DFT results

| Formula | System | Method | Remark | Result |
|---|---|---|---|---|
| Si(100)-(2×1):H,OH with one of each on every dimer and all OH along the same edge of the row | surface Si atom (bonded to H and 3 Si; 2.9 Å below the adsorbate-free surface's top heavy atom) beside reacted HI (split into I (on Si) and H (on Si)), surface concentration Γ = 0.85 nm⁻² | r2SCAN ΔSCF on r2SCAN+rVV10 geometries | its lab check passed, but had no case like this; the surface is metastable, as it has a lower form; other products may be lower | Si 2p3/2 BE (vs. E_vac of the adsorbate-free surface, one-point calibration to experiment) 103.56 eV; Si 2p3/2 chemical shift referenced to the substrate's own Si 2p3/2 line -0.01 eV; initial-state term of ΔEB(Si 2p3/2) relative to the substrate line -0.19 eV; ΔBE_final(Si 2p3/2) vs. substrate peak 0.18 eV |
| NH2/NH-terminated β-Si3N4(0001) with 6.0 NH2 nm⁻² and 6.0 NH nm⁻² | Si atom (in C2H7NSi; bonded to H and N, and to N of the surface) of the adsorbed product of the step N-SiH(NMe2)2* + H → N-SiH(NMe2)* + HNMe2 (earlier: SiH(NMe2)3 binds at N-H and loses NMe2 as HNMe2), surface concentration Γ = 0.67 nm⁻² | HSE06 ΔSCF on r2SCAN+rVV10 geometries | its lab check passed, but had no case like this; the product may have lower forms | Si 2p3/2 BE (vs. E_vac of the adsorbate-free surface, one-point calibration to experiment) 104.78 eV; Si 2p3/2 chemical shift referenced to the substrate's own Si 2p3/2 line 0.10 eV |